Calculated properties

compound  case  functional  remark  share of the named motion in the band [%]
α-cristobalite SiO2(101) with 4.9 single silanols per nm²  band of the wag of CH2 bonded to two C (mixed with the bend of CH bonded to two C and Ir; C-C stretch of CH2 bonded to two C; the higher in wavenumber of 2 such; one mode per cell) at the reacting site after the step O-H* + Ir(MeCp)(chd) → O-Ir(chd)* + MeCpH (chd = 1,3-cyclohexadiene), 1.6 nm² cell  r²SCAN+rVV10  the product may have lower forms  45